Computed values

formula & theory & remark & thermochemical threshold energy at 0 K [eV] \\
\hline
gas-phase dissociative ionization e⁻ + HfCpMe → HfCp + CH3⁺ + 2 e⁻ & B2GP-PLYP-D3(BJ)//ωB97X-D3(BJ) & not checked against measurements; spin-contaminated & 12.86 \\